Computed values

DFT-PBEsol gives Zn_{Si} in tungsten silicide (Immm) ((100)-oriented, in-plane biaxial strain of -0.5%, 1 of 18 sites doped) a ΔE_sub of 1.25 eV.
PBE+D3 gives Zn_{Ga} (site 2 of 2) in Ga2AlP3 (P3m1) (1-in-8 replacement) (remark: doubtful: it includes the strain energy of another functional's geometry) a ΔE_sub of 1.09 eV.
DFT-PBE gives Ba substituting for La in LaAl6 (P4/nbm) (1 in 4) (remark: doubtful: it includes the strain energy of another functional's geometry) a ΔE_sub of 1.10 eV.
vdW-DF-cx predicts that Nb substituting for Zr (site 2 of 2) in HfZr3O8 (P-4m2) (1 in 12) (remark: doubtful: it includes the strain energy of another functional's geometry) has a ΔE_sub of 3.45 eV.
MACE-MPA-0 (machine-learned potential) gives Cd_{Li} (4-fold site) in LiH2N (C2) (1-in-8 replacement) a ΔE_sub of 1.95 eV.
DFT-PBE predicts that Ta_{Sc} in NaMg4Sc (F-43m) (1-in-4 replacement) (remark: doubtful: it includes the strain energy of another functional's geometry) has a ΔE_sub of 2.94 eV.
MACE-MPA-0 (machine-learned potential) predicts that In_{Ge} (site 2 of 2) in ordered Ge0.2Si0.8 (Cm) (1-in-6 replacement) has a ΔE_sub of 1.04 eV.
DFT-PBEsol gives Ge_{Al} (site 1 of 3) in Al3B5N8 (Cm) (1-in-6 replacement) a ΔE_sub of 3.99 eV.
r2SCAN+D3(BJ) predicts that C_{N} (next to 2 Ge and 2 Hf) in Hf3Ge3N8 (Imm2) (1-in-16 replacement) has a ΔE_sub of 3.49 eV.
DFT (LDA) gives N_{C} in zirconium sulfocarbide MAX phase (P63/mmc) (1-in-8 replacement) (remark: doubtful: it includes the strain energy of another functional's geometry) a ΔE_sub of -2.28 eV.
DFT-PBEsol predicts that Zr_{Hf} in C15 HfMo2 (1-in-8 replacement) has a ΔE_sub of 0.09 eV.
MACE-MPA-0 (machine-learned potential) predicts that B_{N} (next to 1 Hf and 5 Ti) in TiHfCN (P4mm) (1-in-8 replacement) has a ΔE_sub of 3.05 eV.
vdW-DF2 gives Ga substituting for Ge (site 3 of 3) in Ge3SiO8 (Pmmm) (1 in 12) (remark: doubtful: it includes the strain energy of another functional's geometry) a ΔE_sub of 0.09 eV.
SevenNet-l3i5 (machine-learned potential) gives C substituting for P (next to 3 Ta and 3 W) in TaWMoP3 (P3m1) (1 in 12) a ΔE_sub of 2.24 eV.
WC predicts that Bi_{Pb} in CdPbSTe (R3m) (1-in-7 replacement) (remark: doubtful: it includes the strain energy of another functional's geometry) has a ΔE_sub of 0.44 eV.
DFT-PBEsol gives Cl_{O} (site 1 of 3) in zinc diselenite (Pbcn) (1-in-20 replacement) a ΔE_sub of 2.85 eV.
r2SCAN+D3(BJ) gives S_{Se} (3-fold site) in laitakarite (Bi4Se3) (1-in-12 replacement) (remark: doubtful: it includes the strain energy of another functional's geometry) a ΔE_sub of 0.02 eV.
PET-OMat-S (machine-learned potential) gives Al_{Si} in MgZnSiO4 (Imma) (1-in-8 replacement) a ΔE_sub of -0.39 eV.
AM05 predicts that Se_{N} (next to 4 Hf and 2 Zr) in ordered Hf1.5Zr1.5CN (P1) (1-in-6 replacement) (remark: doubtful: it includes the strain energy of another functional's geometry) has a ΔE_sub of 3.74 eV.
PBE+D3 gives Pb_{In} in CuPt-ordered In0.5Al0.5P (R3m) (1-in-7 replacement) (remark: doubtful: it includes the strain energy of another functional's geometry) a ΔE_sub of 1.65 eV.
RPBE gives Ga_{Cd} in ordered Cd0.25Zn0.75Se (P-43m) (1-in-4 replacement) (remark: doubtful: it includes the strain energy of another functional's geometry) a ΔE_sub of 0.88 eV.
PET-OMAD-S+D3(BJ) (machine-learned potential) gives As substituting for Se in W4S7Se (P3m1) (1 in 4) a ΔE_sub of 1.03 eV.
DFT-PBE gives W_{As} in Cu3AsSe4 (I-42m) (1-in-4 replacement) a ΔE_sub of 0.16 eV.
SevenNet-0 (machine-learned potential) gives O_{F} in disilver monofluoride (P-3m1) (1-in-9 replacement) a ΔE_sub of 2.10 eV.